First-principles data

ZrTiGeSi3 (C2), (100) surface, 8.7 Å film; DFT (LDA) (remark: doubtful: it includes the strain energy of another functional's geometry); surface energy per unit area 1.8 J m⁻²